First-principles data

At the WC level, Ba3SSe2 [P-3m1] shows a theoretical minimum direct band gap of 2.001 eV.

At the AM05 level, ZnMgS2 [I4_1/amd] (on the lattice of MgCdS2) shows a theoretical minimum direct band gap of 1.386 eV.

According to r2SCAN meta-GGA, Li3N [Pm-3m] (+3% uniaxial strain along [001]) has a theoretical minimum direct band gap of 1.931 eV.

According to DFT (PBEsol), Ga2Al3PAs4 [Imm2] (at 1 GPa) has a theoretical minimum direct band gap of 1.319 eV.

At the PBEsol+SOC level, Au2KRbSeS [Amm2] (+1% biaxial strain in the (001) plane, other dimensions held) shows a theoretical minimum direct band gap of 1.947 eV.

At the HSE06 hybrid DFT level, Al2Ca3As4 [C2/c] (+2.4% biaxial strain in the (010) plane, other dimensions held) shows a theoretical minimum direct band gap of 1.848 eV, a strain energy per atom of 9.868 meV per atom and a half-trace of the in-plane stress tensor (compression negative) of 2.492 GPa.

According to DFT (PBEsol), NaCsS [P4/nmm] has a theoretical minimum direct band gap of 2.638 eV.

According to HSE06+D3, InPCl6 [P312] has a theoretical minimum direct band gap of 3.782 eV.